First-principles data

When monoclinic VSnSe4 (space group C2/m, No. 12) is calculated with r²SCAN+D3(BJ), the DOS near E_F (about ±0.4 eV) is 0.392 states/eV per atom, the spin polarization ratio near the Fermi energy is 59.21 % and the maximum atom-resolved spin moment is 1.376 μB.